DFT-r2SCAN predicts that Se4 Ta1(110) (P4/mcc) (top layer Se, then Se and Ta) has an outer atoms move out from slab middle (Se) of -0.08 Å. DFT-r2SCAN predicts that Ga1 N1 Sc3(110) (Pm-3m) (top layer half a plane of Sc, then ScGaN) has an outer atoms move out from slab middle (Sc) of -0.31 Å. DFT-r2SCAN predicts that xenotime YbPO4(110) (top layer 2 O, then YbP) has an outer atoms move out from slab middle (O) of 0.06 Å. r²SCAN+rVV10 predicts that Ba4 Cl2 N4 W1(100) (P21/m) (top layer Ba, then N) has an outer atoms move out from slab middle (Ba) of -0.17 Å.